Computed values

| Crystal | Case | Functional | Remark | Result |
|---|---|---|---|---|
| Br-covered Si(111) at 15.6 Br atoms/nm², starting from the clean (2×2) reconstruction with adatoms and rest atoms | in-plane supercell area: 1.53 nm2 | r²SCAN+rVV10 | a rebuilt layer, which a real surface needn't reach | average Bader atomic charge before the modification, for lifted surface Si bonded to 2 of the added Br 0.13 e; mean Bader charge after the modification, lifted surface Si bonded to 2 Br of the added atoms 1.33 e; bond length d_avg before modification (unbroken backbonds to Si neighbors, lifted surface Si coordinated to 2 added Br) 2.470 Å; ⟨d_Si–Si⟩ of intact back bonds on the modified surface (lifted surface Si bearing 2 added Br) 2.438 Å |
| clean Rh(111) surface after uptake of 5.4 Cl atoms/nm² | in-plane supercell area: 0.75 nm2 | r²SCAN+rVV10 | r2SCAN+rVV10's magnetism here may be an artefact | mean QTAIM (Bader) atomic charge in the starting surface, surface Rh subsequently bonded to 1 added Cl -0.05 e; mean QTAIM (Bader) atomic charge of surface Rh in the modified surface, 1 added Cl attached 0.11 e; average initial length of the Rh–Rh back bonds left unbroken by the modification, for surface Rh atoms that bond to 1 added Cl 2.668 Å; avg. Rh-Rh back bond length, modified surface, intact bonds, surface Rh with 1 added Cl 2.668 Å |
| 4H-SiC(0001), with one H on each top Si atom, after replacing 9.2 H per nm² by Cl | 0.98 nm² cell | r²SCAN+rVV10 | a rebuilt layer, which a real surface needn't reach; on the hexagonally stacked one of this polytype's two terraces | mean QTAIM (Bader) atomic charge in the starting surface, surface Si subsequently bonded to 1 added Cl 2.87 e; mean QTAIM (Bader) atomic charge of surface Si in the modified surface, 1 added Cl attached 2.92 e; mean interatomic distance, prior to modification, along the Si–C back bonds that stay intact, for surface Si binding 1 added Cl 1.879 Å; mean bond distance from surface Si carrying 1 added Cl to its back-bonded C neighbors, intact bonds, after modification 1.876 Å |
| Ge(111) terminated with 1 ML H (one per top Ge atom) and loaded with 0.8 HF/nm² | in-plane supercell area: 1.25 nm2 | r²SCAN+rVV10 | a rebuilt layer, which a real surface needn't reach | mean QTAIM (Bader) atomic charge in the starting surface, surface Ge subsequently bonded to 1 added F 0.00 e; mean QTAIM (Bader) atomic charge of surface Ge in the modified surface, 1 added F attached 0.67 e; average initial length of the Ge–Ge back bonds left unbroken by the modification, for surface Ge atoms that bond to 1 added F 2.438 Å; avg. Ge-Ge back bond length, modified surface, intact bonds, surface Ge with 1 added F 2.468 Å |
| ZrN(100) surface carrying 19.1 adsorbed sulfur atoms per nm², with no adsorbates beforehand | in-plane supercell area: 0.84 nm2 | r²SCAN+rVV10 | a rebuilt layer, which a real surface needn't reach; the slab may be too thin | average Bader atomic charge before the modification, for lifted surface N bonded to 1 of the added S -1.93 e; mean Bader charge after the modification, lifted surface N bonded to 1 S of the added atoms -1.57 e; average pre-modification N–Zr bond distance over the unbroken backbonds of lifted surface N coordinated to 1 added S 2.309 Å; mean bond length after surface treatment for the retained back bonds to zirconium of a lifted surface nitrogen atom binding 1 added S 2.292 Å |
| AlN(0001), with OH on three in four of the top Al atoms and H2O on the rest, after adsorbing 6.0 HCl per nm² | 1.00 nm² cell | r²SCAN+rVV10 | a rebuilt layer, which a real surface needn't reach; the polar slab has an unscreened field; the starting surface has a lower form | average Bader atomic charge before the modification, for lifted surface O bonded to 1 of the added H -1.43 e; mean Bader charge after the modification, lifted surface O bonded to 1 H of the added atoms -1.23 e |
| HBr-covered hexagonal La2O3(0001) (11.6 HBr per nm², starting from the bare surface) | in-plane supercell area: 1.20 nm2 | r²SCAN+rVV10 | a rebuilt layer, which a real surface needn't reach | mean QTAIM (Bader) atomic charge in the starting surface, surface O subsequently bonded to 1 added H -1.43 e; mean QTAIM (Bader) atomic charge of surface O in the modified surface, 1 added H attached -1.35 e; mean interatomic distance, prior to modification, along the O–La back bonds that stay intact, for surface O binding 1 added H 2.708 Å; mean bond distance from surface O carrying 1 added H to its back-bonded La neighbors, intact bonds, after modification 2.502 Å |
| HCl-covered GaAs(110) (4.4 HCl/nm², initially bare) | in-plane supercell area: 1.35 nm2 | r²SCAN+rVV10 | - | mean QTAIM (Bader) atomic charge in the starting surface, surface Ga subsequently bonded to 1 added Cl 0.68 e; mean QTAIM (Bader) atomic charge of surface Ga in the modified surface, 1 added Cl attached 1.04 e; mean interatomic distance, prior to modification, along the Ga–As back bonds that stay intact, for surface Ga binding 1 added Cl 2.416 Å; mean bond distance from surface Ga carrying 1 added Cl to its back-bonded As neighbors, intact bonds, after modification 2.437 Å |
| initially bare Ta(110), after adsorbing 3.3 Cl per nm² | 0.92 nm² cell | r²SCAN+rVV10 | - | mean QTAIM (Bader) atomic charge in the starting surface, surface Ta subsequently bonded to 1 added Cl -0.12 e; mean QTAIM (Bader) atomic charge of surface Ta in the modified surface, 1 added Cl attached 0.09 e; average initial length of the Ta–Ta back bonds left unbroken by the modification, for surface Ta atoms that bond to 1 added Cl 2.825 Å; avg. Ta-Ta back bond length, modified surface, intact bonds, surface Ta with 1 added Cl 2.840 Å |
| initially bare Si0.5Ge0.5(100)-p(2×2) with buckled dimers after adsorption of 19.6 O per nm² | in-plane supercell area: 1.23 nm2 | r²SCAN+rVV10 | a rebuilt layer, which a real surface needn't reach; one random arrangement of the alloy | average Bader atomic charge before the modification, for lifted surface Ge bonded to 2 of the added O 0.00 e; mean Bader charge after the modification, lifted surface Ge bonded to 2 O of the added atoms 1.27 e |
| initially bare NiSi(010) surface (Pnma, shortest axis b) at an adsorbed Br coverage of 14.2 nm⁻² | in-plane supercell area: 1.13 nm2 | r²SCAN+rVV10 | a rebuilt layer, which a real surface needn't reach; the starting surface has a lower form | average Bader atomic charge before the modification, for lifted surface Si bonded to 4 of the added Br 0.29 e; mean Bader charge after the modification, lifted surface Si bonded to 4 Br of the added atoms 2.65 e |
| a rearranged form of fluorinated α-Al2O3(1-102), with terminal F and bridging F, after adsorbing 3.3 HF per nm² | 1.22 nm² cell | r²SCAN+rVV10 | a rebuilt layer, which a real surface needn't reach | average Bader atomic charge before the modification, for lifted surface O bonded to 1 of the added H -1.71 e; mean Bader charge after the modification, lifted surface O bonded to 1 H of the added atoms -1.53 e; average pre-modification O–Al bond distance over the unbroken backbonds of lifted surface O coordinated to 1 added H 1.823 Å; mean bond length after surface treatment for the retained back bonds to aluminum of a lifted surface oxygen atom binding 1 added H 1.799 Å |
| hydroxylated bixbyite Y2O3(111) (3.1 bridging OH/nm²) after adsorption of 4.1 HCl/nm² | in-plane supercell area: 1.94 nm2 | r²SCAN+rVV10 | a rebuilt layer, which a real surface needn't reach | mean QTAIM (Bader) atomic charge in the starting surface, surface Y subsequently bonded to 1 added Cl 2.22 e; mean QTAIM (Bader) atomic charge of surface Y in the modified surface, 1 added Cl attached 2.23 e; mean interatomic distance, prior to modification, along the Y–O back bonds that stay intact, for surface Y binding 1 added Cl 2.304 Å; mean bond distance from surface Y carrying 1 added Cl to its back-bonded O neighbors, intact bonds, after modification 2.331 Å |
| a rearranged form of bare C54-TiSi2(001), after adsorbing 7.7 I per nm² | 1.57 nm² cell | r²SCAN+rVV10 | a rebuilt layer, which a real surface needn't reach | average Bader atomic charge before the modification, for lifted surface Ti bonded to 4 of the added I 1.20 e; mean Bader charge after the modification, lifted surface Ti bonded to 4 I of the added atoms 1.54 e; average pre-modification Ti–Si bond distance over the unbroken backbonds of lifted surface Ti coordinated to 4 added I 2.591 Å; mean bond length after surface treatment for the retained back bonds to silicon of a lifted surface titanium atom binding 4 added I 2.704 Å |
| GaN(10-10), with one F on each top Ga and one H on each top N, after replacing 1.0 N per nm² by 3 F each | 0.99 nm² cell | r²SCAN+rVV10 | a rebuilt layer, which a real surface needn't reach | average Bader atomic charge before the modification, for lifted surface Ga bonded to 2 of the added F 1.80 e; mean Bader charge after the modification, lifted surface Ga bonded to 2 F of the added atoms 2.14 e |
| fluorinated rutile TiO2 (110) surface in reconstructed form, terminal and bridging F present, with 5.2 O per nm² replaced by 2 F each | in-plane supercell area: 1.15 nm2 | r²SCAN+rVV10 | a rebuilt layer, which a real surface needn't reach; sensitive to the slab's thickness | average Bader atomic charge before the modification, for lifted surface Ti bonded to 2 of the added F 2.40 e; mean Bader charge after the modification, lifted surface Ti bonded to 2 F of the added atoms 2.45 e; mean length of the intact back bonds to F, O before the modification (lifted surface Ti bonded to 2 F of the added atoms) 1.972 Å; mean length of the intact back bonds to F, O after the modification (lifted surface Ti bonded to 2 F of the added atoms) 2.014 Å |
| initially bare tetragonal SrTiO3(001), TiO2-ended, after adsorbing 7.4 HF per nm² | 1.21 nm² cell | r²SCAN+rVV10 | a rebuilt layer, which a real surface needn't reach | mean QTAIM (Bader) atomic charge in the starting surface, surface Sr subsequently bonded to 1 added F 1.62 e; mean QTAIM (Bader) atomic charge of surface Sr in the modified surface, 1 added F attached 1.63 e; mean interatomic distance, prior to modification, along the Sr–O back bonds that stay intact, for surface Sr binding 1 added F 2.697 Å; mean bond distance from surface Sr carrying 1 added F to its back-bonded O neighbors, intact bonds, after modification 2.722 Å |
| a rearranged form of amorphous SiO2 with OH, after adsorbing 0.7 HCl per nm² | 1.45 nm² cell | r²SCAN+rVV10 | a rebuilt layer, which a real surface needn't reach; one patch of a glass that a learned potential made | mean QTAIM (Bader) atomic charge in the starting surface, surface O subsequently bonded to 1 added H -1.69 e; mean QTAIM (Bader) atomic charge of surface O in the modified surface, 1 added H attached -1.46 e; mean interatomic distance, prior to modification, along the O–Si back bonds that stay intact, for surface O binding 1 added H 1.637 Å; mean bond distance from surface O carrying 1 added H to its back-bonded Si neighbors, intact bonds, after modification 1.629 Å |
| clean Ir(100) surface after uptake of 3.4 I atoms/nm² | in-plane supercell area: 1.18 nm2 | r²SCAN+rVV10 | - | mean QTAIM (Bader) atomic charge in the starting surface, surface Ir subsequently bonded to 1 added I -0.06 e; mean QTAIM (Bader) atomic charge of surface Ir in the modified surface, 1 added I attached -0.06 e; average initial length of the Ir–Ir back bonds left unbroken by the modification, for surface Ir atoms that bond to 1 added I 2.673 Å; avg. Ir-Ir back bond length, modified surface, intact bonds, surface Ir with 1 added I 2.683 Å |
| initially clean α-MoO3(010) surface after adsorption of 7.0 HF molecules per nm² | in-plane supercell area: 1.29 nm2 | r²SCAN+rVV10 | a rebuilt layer, which a real surface needn't reach; the slab may be too thin | average Bader atomic charge before the modification, for lifted surface O bonded to 3 of the added H -1.05 e; mean Bader charge after the modification, lifted surface O bonded to 3 H of the added atoms -1.22 e |
| clean CoSi2(111) (Si-Co-Si trilayer at the surface) after uptake of 16.4 O/nm² | in-plane supercell area: 1.10 nm2 | r²SCAN+rVV10 | a rebuilt layer, which a real surface needn't reach; the slab may be too thin | average Bader atomic charge before the modification, for lifted surface Si bonded to 4 of the added O 0.46 e; mean Bader charge after the modification, lifted surface Si bonded to 4 O of the added atoms 3.34 e |
| β-Si3N4(0001) with 6.0 OH and 6.0 NH per nm², after adsorbing 0.7 HF per nm² | 1.50 nm² cell | r²SCAN+rVV10 | the starting surface has a lower form | mean QTAIM (Bader) atomic charge in the starting surface, surface Si subsequently bonded to 1 added F 3.25 e; mean QTAIM (Bader) atomic charge of surface Si in the modified surface, 1 added F attached 3.27 e; mean interatomic distance, prior to modification, along the Si–N back bonds that stay intact, for surface Si binding 1 added F 1.724 Å; mean bond distance from surface Si carrying 1 added F to its back-bonded N neighbors, intact bonds, after modification 1.711 Å |
| clean Al(100) surface after uptake of 3.1 Br atoms/nm² | in-plane supercell area: 1.27 nm2 | r²SCAN+rVV10 | a rebuilt layer, which a real surface needn't reach | mean QTAIM (Bader) atomic charge in the starting surface, surface Al subsequently bonded to 1 added Br 0.00 e; mean QTAIM (Bader) atomic charge of surface Al in the modified surface, 1 added Br attached 0.29 e; average initial length of the Al–Al back bonds left unbroken by the modification, for surface Al atoms that bond to 1 added Br 2.841 Å; avg. Al-Al back bond length, modified surface, intact bonds, surface Al with 1 added Br 2.810 Å |
| clean Ag(111) surface after uptake of 20.8 O atoms/nm² | in-plane supercell area: 0.86 nm2 | r²SCAN+rVV10 | a rebuilt layer, which a real surface needn't reach; the slab may be too thin | mean QTAIM (Bader) atomic charge in the starting surface, surface Ag subsequently bonded to 2 added O 0.01 e; mean QTAIM (Bader) atomic charge of surface Ag in the modified surface, 2 added O attached 0.44 e; average initial length of the Ag–Ag back bonds left unbroken by the modification, for surface Ag atoms that bond to 2 added O 2.880 Å; avg. Ag-Ag back bond length, modified surface, intact bonds, surface Ag with 2 added O 3.074 Å |